DFT results

[GLLB-SC] Be2S2Se3TeZn4 [C2, monoclinic]: mean electron mass = 0.19 electron masses
[r2SCAN+D3(BJ)] Bi3SbSe3Te3 [R3m] (remark: without LO-TO splitting): top optical phonon = 179 cm⁻¹
[HSE06] B1 BeTe (remark: doubtful: it includes the strain energy of another functional's geometry): energy relative to the zinc blende structure = 582.7 meV/atom
[HSE06] Bi2Te3 [R-3c, rhombohedral]: computed band gap = 0.81 eV [lab value: Bi2Te3 (R-3m): band gap = 0.15 eV (300 K)]